DFT results

compound; space group; system; method; remark; result
chalcopyrite ZnSnN2; I-42d; -0.5% biaxial strain in the (001) plane; DFT (PBEsol); -; "energy relative to the unstrained structure 0.348 meV per atom; average in-plane stress (tensile positive) -0.837 GPa"
Li1 Rh2 Si2; P4/mbm; -; DFT (PBEsol); doubtful; electron-phonon resistivity at 300 K 21.6 μΩ cm
Br2 Cl1 Si1; C2/m; pressurized to 1.5 GPa; r2SCAN+D3(BJ); -; volume 28.5 A^3/atom
Rh1 Ru1 Zr4; P4/mmm; -; revTPSS; -; density of states within about 0.2 eV of the Fermi energy 0.790 states/eV per atom
PtIn2; Fm-3m; +1.5% shear strain between [110] and [001]; SevenNet-l3i5 (machine-learned potential); -; "energy relative to the unstrained structure 0.286 meV per atom; shearing stress 0.268 GPa"
Ba3 S2 Te1; P-3m1; -; TASK; -; harmonic mean of the directional hole effective masses 0.775 mₑ
Fe1 Mn1 Se2; P-4m2; -; N12-SX; -; calculated E_gap 0.00 eV
As1 P2 Te1 Y4; Cmmm; lattice fixed to that of Sc4AsP2Te; r2SCAN meta-GGA; -; "mean nearest-neighbour (NN) spacing 2.710 angstrom; mean Y-site bond distance (CN = 6) 2.752 angstrom"